First-principles data

crystal & space group & case & method & remark & result & experimental value \\
\hline
tetragonal InSc2N3 & I-4m2 & - & DFT-r2SCAN & - & V/N 14.9 A^3/atom & - \\
SnSiGe2 & P3m1 & at 3 GPa & DFT-r2SCAN & - & (V − V_0)/V_0 -4.093 % & - \\
tetragonal Pt5AuIn2 & I4/mmm & - & optB88-vdW & - & V/N 17.0 A^3/atom & - \\
SrZrO3 & P63/mmc & - & MACE-MPA-0 (machine-learned potential) & - & formation enthalpy -3.29 eV/atom & SrZrO3 (Pnma): formation enthalpy = -1767.3 kJ/mol (298 K) \\
tetragonal PdGeSi & I4mm & - & DFT-r2SCAN & - & formation enthalpy 0.10 eV/atom & - \\
monoclinic PtAu2 & C2/m & -2.4% uniaxial strain along [100] & DFT-r2SCAN & - & V/N 16.7 A^3/atom & - \\
tetragonal SrBaSi & P4_2/mmc & - & HLE17 & doubtful & electron band mass 0.88 mₑ & - \\
LaRhNiZn & R3m & - & DFT (LDA) & - & V/N 17.9 A^3/atom & - \\
orthorhombic TiNbCSi & Pmm2 & - & PET-MAD-S 1.6 (machine-learned potential) & - & formation enthalpy -0.35 eV/atom & - \\
rhombohedral Ta2W3Mn & R-3m & - & MACE-MPA-0 (machine-learned potential) & - & elastic constant C44 75.32 GPa; Poisson's ratio from the Hill-averaged bulk and shear moduli 0.350; longitudinal acoustic velocity (polycrystalline average) 4.888 km/s; polycrystalline transverse sound velocity 2.350 km/s; Debye temperature Θ_D from the average sound velocity 309.9 K & - \\
tetragonal CoSi2 (cobalt disilicide) & I4/mcm & - & PBEsol+DMFT & - & largest local d moment surviving at long times in the paramagnet 0.036 μ_B; largest instantaneous d-shell magnetic moment 1.321 μ_B; mass enhancement m*/m 1.150 & - \\
monoclinic NbW4Mo & C2/m & +3% uniaxial strain along [010] & WC & - & electronic density of states near the Fermi level (within about 0.2 eV) 0.405 states/eV per atom; strain energy 14.46 meV atom⁻¹; uniaxial normal stress (compression negative) 9.646 GPa & - \\
rhombohedral TaS2 (tantalum disulphide) & R-3m & -2.4% biaxial strain in the (0001) plane & r²SCAN+rVV10 & - & electronic density of states near the Fermi level (within about 0.2 eV) 0.438 states/eV per atom; mean carrier speed at the Fermi energy 5.828 10⁵ m/s; strain energy 15.80 meV atom⁻¹; average in-plane stress (tensile positive) -5.444 GPa & - \\
MgZn5SSe5 & Cm & - & r²SCANh & - & calculated bandgap energy 2.23 eV & - \\
tetragonal ZnYSn2 & I4/mmm & - & DFT-PBEsol & - & Debye temperature Θ_D from the average sound velocity 284.9 K & - \\
tetragonal LiLa2AuO2Se2 & P-4m2 & +2.4% biaxial strain in the (001) plane & revPBE0 & - & calculated lowest direct bandgap 2.828 eV & - \\
HfTiNb2Ge2 & I4mm & - & DFT-r2SCAN & - & wavenumber of the lowest-lying optical phonon at the Brillouin zone centre (negative if imaginary) 100.6 1/cm & - \\
rhombohedral ordered AlP0.25As0.75 & R3m & - & DFT-PBEsol & - & polycrystalline transverse sound velocity 3.476 km/s; Debye temperature Θ_D from the average sound velocity 409.3 K & - \\
In2GaAlP4 & I-4 & - & r²SCAN+D4 & - & direction-averaged optical dielectric constant 8.897; n_∞ (orientational average) 2.983 & - \\
orthorhombic Ta2VGe6 & C222 & - & DFT-HSE06 & - & electronic density of states near the Fermi level (within about 0.2 eV) 0.353 states/eV per atom & - \\
Ba3PdO4 & I4/mmm & - & evGW0@r²SCAN & - & calculated bandgap energy 3.34 eV & - \\
Nb4Pt & Fmmm & - & BEEF-vdW & - & V/N 17.6 A^3/atom & - \\
trigonal CdZn5Se2Te4 & P3m1 & - & DFT-PBEsol & without LO-TO splitting & top zone-centre optical mode 228 1/cm & - \\
trigonal NaSnIrH6 & P3m1 & - & r²SCAN+rVV10 & - & calculated bandgap energy 1.57 eV & - \\
trigonal BaAl2Si2O8 (barium aluminum silicate) & P-3 & - & r²SCAN0 & - & calculated bandgap energy 7.78 eV & - \\
tetragonal MgInBr2Cl & P4/mmm & +2% uniaxial strain along [110] & LAK & - & V/N 28.8 A^3/atom & - \\
tetragonal LaPdZnGe2 & I-4m2 & -1% biaxial strain in the (110) plane & DFT-PBEsol & - & V/N 18.6 A^3/atom & - \\
orthorhombic La2Zn2Al4SiGe & Amm2 & - & r²SCAN+SOC & - & V/N 19.6 A^3/atom & - \\
hexagonal SrPdCd4 & P-6m2 & on the lattice of SrPdAg4 & DFT-HSE06 & - & electronic density of states near the Fermi level (within about 0.2 eV) 0.433 states/eV per atom & - \\
Ag2ZnGeSeTe3 & Cm & - & DFT-PBEsol & - & V/N 28.3 A^3/atom & - \\
triclinic Zn6Se2Te3S & P1 & - & DFT-r2SCAN & - & electron band mass 0.14 mₑ & - \\
Ba2LuPO6 & Fm-3m & +1.6% biaxial strain in the (001) plane & DFT-HSE06 & - & calculated bandgap energy 6.11 eV & - \\